DFT results

SnGe4SeTe4 in Cm (+1% biaxial strain in the (010) plane) was studied in r²SCAN, where its lattice parameter a equals 7.871 Å, its b lattice parameter equals 4.181 Å, its unit-cell edge length c equals 17.46 Å, its density ρ equals 5.807 g/cc, its mean nearest-neighbour distance equals 2.776 Å and its smallest first-neighbour distance of tellurium equals 2.808 Å.
SmCo2Al3 in P6/mmm was studied in SevenNet-l3i5 (machine-learned potential), where its mean atomic volume equals 16.1 Å3/atom.
Within GGA-PBEsol, Sc$_2$InAlN$_4$ in R$\bar{3}$m is found to have a static dielectric constant κ of 36.5.
W$_6$PtAl in Pm$\bar{3}$ was studied in vdW-DF2 (remark: doubtful: it includes the strain energy of another functional's geometry), where its formation energy equals 0.01 eV/atom.
Within GGA-PBEsol, ordered NiGe$_{0.375}$Si$_{0.625}$ in Pm (-2.25% (001) biaxial strain) (remark: doubtful) is found to have a strain-induced change in total energy of 12.32 meV atom⁻¹.
Within DFT-LDA, InGa3Se4 in P3m1 is found to have a m$_h$* (harmonic average over directions) of 0.119 m0.
Within r²SCAN, cubic aluminum monophosphide (+1.6% (001) biaxial strain) is found to have a mean atomic volume of 20.8 Å3/atom.
SrCaHfZrO6 in F-43m (at 12 GPa) was studied in r2SCAN+rVV10, where its computed E$_g$^dir equals 4.178 eV.